transition-state theory on rev-vdW-DF2//r2SCAN+rVV10 gives the reaction O-[C3H7Cl2Si]* + HfCl4 → O-HfCl3* + [C3H7Cl2Si]Cl* at a full inhibitor layer of trichloro(propyl)silane (bound by Si(nPr)Cl3 + H* → SiC3H7Cl2* + HCl; 2.5 per nm²), less one molecule per cell, on amorphous HfO2 with 6.7 OH/nm² (1.19 nm² surface unit cell, gas-phase pressure of 10 Pa) (remark: not checked against measurements; an unconfirmed saddle; one patch of a glass that a learned potential made; the product can fall back, so it assumes a further step that takes 1 s; with estimated vibrations) a common logarithm of the net per-site reaction rate in s⁻¹ at 150 °C, competition from other reactions ignored of -13.9, a common logarithm of the net per-site reaction rate in s⁻¹ at 250 °C, competition from other reactions ignored of -11.6 and a common logarithm of the net per-site reaction rate in s⁻¹ at 350 °C, competition from other reactions ignored of -11.7.